RPBE on r²SCAN geometries gives a Co substitutional on Ta in tantalum disilicide (TaSi2) (P6222) a μ(Co) of 0.0 μ_B. optB86b-vdW on r²SCAN geometries predicts that a Co substitutional on Ta in ditantalum carbide (Ta2C) (P-3m1) has a μ(Co) of 0.0 μ_B. RPBE on r²SCAN geometries gives Co migration by the vacancy mechanism in Ta2N (P-31m) (on Ta's site, paired with a vacancy of Ta) a magnetic moment of Co at the transition state of 0.76 μ_B. PBEsol on r²SCAN geometries predicts that vacancy-mediated Co diffusion in tungsten hemicarbide (W2C) (P-31m) (substituting for W, as a complex with a vacant W site) has a magnetic moment of Co at the transition state of 0.0 μ_B. PBEsol on r²SCAN geometries gives a Co substitutional on Ti in Ti2AlN (P63/mmc) a μ(Co) of 0.58 μ_B. PBEsol on r²SCAN geometries predicts that Co migration by the vacancy mechanism in MoP (P-6m2) (on P's site, paired with a vacancy of P) has a μ(Co) in the lowest-energy state of 0.82 μ_B. HSE06 on r²SCAN geometries gives Co migration by the vacancy mechanism in V2N (P-31m) (on V's site, paired with a vacancy of V) (remark: a hybrid on so coarse a k-mesh is unreliable in a metal) a magnetic moment of Co at the transition state of 1.63 μ_B. optB86b-vdW on r²SCAN geometries predicts that diffusion of interstitial Co in tungsten mononitride (WN) (Pm-3m) has a magnetic moment of Co at the transition state of 0.0 μ_B. RPBE on r²SCAN geometries gives Co migration by the vacancy mechanism in Ir (Fm-3m) (on Ir's site, paired with a vacancy of Ir) a μ(Co) in the lowest-energy state of 1.25 μ_B. r²SCAN predicts that Co on Rh's site at the coherent twin boundary on (111) in Rh (Fm-3m) has a magnetic moment of Co at the site nearest the fault plane of 2.19 μ_B and a m_Co away from the fault (bulk-like site) of 2.14 μ_B. r²SCAN+rVV10 on rescaled PBEsol geometries gives the solute Co on the (110) surface of Mo (Im-3m) (unreconstructed, with the step along [1-11], on the vicinal (5 4 -1) surface with terraces 11.5 Å wide, one Co per 8.1 Å of step, with Co attached to the step as an adatom) (remark: relaxed with another moment than this method's) a μ(Co) of 1.7 μ_B. PBEsol on r²SCAN geometries predicts that a Co substitutional on Ni in nickel monoaluminide (NiAl) (Pm-3m) has a μ(Co) of 0.0 μ_B. r²SCAN predicts that Co migration by the vacancy mechanism in V2AlC (P63/mmc) (on Al's site, paired with a vacancy of Al) has a μ(Co) in the lowest-energy state of 1.82 μ_B, a relaxation volume in the lowest-energy state of -2.8 Å3, a d_min(Co-V) in the lowest-energy configuration of 2.71 Å and a d_min(Co-Al) in the lowest-energy configuration of 2.79 Å. RPBE on r²SCAN geometries gives interstitial Co in Ti2AlC (P63/mmc) a μ(Co) of 0.44 μ_B. r²SCAN gives diffusion of interstitial Co in zirconium boride (ZrB2) (P6/mmm) a μ(Co) in the lowest-energy state of 0.0 μ_B, a relaxation volume in the lowest-energy state of 20.6 Å3 and a d_min(Co-B) in the lowest-energy configuration of 1.93 Å. PBEsol on r²SCAN geometries predicts that vacancy-mediated Co diffusion in elemental tantalum (Ta) (Im-3m) (substituting for Ta, as a complex with a vacant Ta site) has a magnetic moment of Co at the transition state of 0.62 μ_B. r²SCAN gives a Co substitutional on Al in Ta2AlC (P63/mmc) a μ(Co) of 1.83 μ_B, a relaxation volume of -0.9 Å3, a shortest Co-Ta interatomic distance of 2.81 Å and a shortest Co-Al interatomic distance of 2.93 Å. HSE06 on r²SCAN geometries gives vacancy-mediated Co diffusion in dimolybdenum nitride (Mo2N) (I41/amd) (substituting for Mo, as a complex with a vacant Mo site) (remark: a hybrid on so coarse a k-mesh is unreliable in a metal) a magnetic moment of Co at the transition state of 1.73 μ_B. optB86b-vdW on r²SCAN geometries predicts that Co migration by the vacancy mechanism in Os (P63/mmc) (on Os's site, paired with a vacancy of Os) has a μ(Co) in the lowest-energy state of 0.0 μ_B. r²SCAN gives Co substituting for Ru at the unstable stacking fault for [001] slip on the (110) plane of ruthenium monoaluminide (RuAl) (Pm-3m) (remark: this method probably overstates the magnetism) a magnetic moment of Co at the site nearest the fault plane of 1.42 μ_B and a m_Co away from the fault (bulk-like site) of 0.57 μ_B. r²SCAN predicts that vacancy-mediated Co diffusion in pentatitanium trisilicide (Ti5Si3) (P63/mcm) (substituting for Ti, as a complex with a vacant Ti site) has a μ(Co) in the lowest-energy state of 1.35 μ_B, a relaxation volume in the lowest-energy state of -13.5 Å3, a d_min(Co-Ti) in the lowest-energy configuration of 2.52 Å and a d_min(Co-Si) in the lowest-energy configuration of 2.54 Å. RPBE on r²SCAN geometries predicts that vacancy-mediated Co diffusion in scandium trialuminide (Al3Sc) (Pm-3m) (substituting for Al, as a complex with a vacant Al site) has a μ(Co) in the lowest-energy state of 0.64 μ_B. r²SCAN gives Co migration by the interstitial mechanism in Hf (P63/mmc) a magnetic moment of Co at the transition state of 0.0 μ_B, a relaxation volume at the saddle point of 14.6 Å3 and a shortest Co-Hf interatomic distance at the saddle point of 2.21 Å. r²SCAN predicts that Co substituting for Ir at the (110) antiphase boundary in IrAl (Pm-3m) (1/2[1-11] shift, after a sideways translation away from the ideal geometry) has a magnetic moment of Co at the site nearest the fault plane of 1.08 μ_B and a m_Co away from the fault (bulk-like site) of 1.37 μ_B. RPBE on r²SCAN geometries gives vacancy-mediated Co diffusion in RuTi (Pm-3m) (substituting for Ru, as a complex with a vacant Ru site) a magnetic moment of Co at the transition state of 0.76 μ_B. r²SCAN predicts that Co substituting for W at the unstable stacking fault for 1/2[1-11] slip on (110) in wolfram (W) (Im-3m) has a magnetic moment of Co at the site nearest the fault plane of 1.73 μ_B and a m_Co away from the fault (bulk-like site) of 1.89 μ_B. RPBE on r²SCAN geometries predicts that vacancy-mediated Co diffusion in elemental ruthenium (Ru) (P63/mmc) (substituting for Ru, as a complex with a vacant Ru site) has a magnetic moment of Co at the transition state of 0.9 μ_B. HSE06 on r²SCAN geometries predicts that vacancy-mediated Co diffusion in dititanium nitride (Ti2N) (P42/mnm) (substituting for Ti, as a complex with a vacant Ti site) (remark: a hybrid on so coarse a k-mesh is unreliable in a metal) has a magnetic moment of Co at the transition state of 1.85 μ_B. r²SCAN gives Co on Pt's site at the intrinsic stacking fault on (111) in Pt (Fm-3m) (remark: this method probably overstates the magnetism) a magnetic moment of Co at the site nearest the fault plane of 2.34 μ_B and a m_Co away from the fault (bulk-like site) of 2.31 μ_B. RPBE on r²SCAN geometries gives Co migration by the vacancy mechanism in Ti (P63/mmc) (on Ti's site, paired with a vacancy of Ti) a μ(Co) in the lowest-energy state of 0.92 μ_B. r²SCAN gives Co on Nb's site at the top of the slip by 1/2[1-11] on (110) in Nb (Im-3m) a magnetic moment of Co at the site nearest the fault plane of 1.37 μ_B and a m_Co away from the fault (bulk-like site) of 1.44 μ_B. HSE06 on r²SCAN geometries gives vacancy-mediated Co diffusion in niobium(III) nitride (NbN) (P-6m2) (substituting for Nb, as a complex with a vacant Nb site) (remark: a hybrid on so coarse a k-mesh is unreliable in a metal) a μ(Co) in the lowest-energy state of 1.99 μ_B.